We ran PBE on hexagonal NbMo₃N₄ in No. 187 and found that its average volume per atom is 10.3 Å3/atom.